We ran HSE06 on r2SCAN geometries on a Ga atom (neighbours O at 1.85, 1.94, 1.95, 1.96 and 1.98 Å; nearest metal Ga at 3.09 Å; 4.43 Å from the defect) at an O vacancy (charge +1; the missing O was bonded to 2 Ga and 1 Zn; nearest metals Ga at 1.7 Å, Zn at 2.3 Å, Ga at 3.1 Å, Ga at 3.3 Å and Ga at 3.4 Å) in amorphous Ga-Zn oxide (Ga:Zn = 2:1) (remark: not checked against measurements; a learned potential made the glass; it may ionize in a larger cell; this method's Ga and In couplings were 30 to 70% too small in two measured radicals; the isotropic part lacks core polarization; this form is never the stable one in HSE06) and found that its A<sub>iso</sub>(⁶⁹Ga) is 43.1 MHz, its smallest-magnitude principal value of the ⁶⁹Ga hyperfine tensor is 42.3 MHz, its ⁶⁹Ga HFC tensor principal value of intermediate magnitude is 42.8 MHz and its ⁶⁹Ga hyperfine tensor eigenvalue of greatest magnitude is 44.1 MHz.

When a Ga atom (neighbours O at 1.81, 1.86, 1.87 and 1.89 Å; nearest metal Zn at 2.94 Å; 4.55 Å from the defect) at an O vacancy holding one H (charge 0; as H on metal; the missing O was bonded to 2 In and 1 Zn; nearest metals In at 2.1 Å, Zn at 2.5 Å, In at 2.5 Å, Zn at 2.6 Å and Zn at 3.7 Å) in InGaZnO<sub>4</sub> (amorphous, low density, 4.75 g/cm³) is calculated with LAK on r2SCAN geometries (remark: not checked against measurements; a learned potential made the glass; the isotropic part lacks core polarization; this form is never the stable one in HSE06), the A<sub>iso</sub>(⁶⁹Ga) is 78.2 MHz, the smallest-magnitude principal value of the ⁶⁹Ga hyperfine tensor is 73.7 MHz, the ⁶⁹Ga HFC tensor principal value of intermediate magnitude is 74.1 MHz and the ⁶⁹Ga hyperfine tensor eigenvalue of greatest magnitude is 86.9 MHz.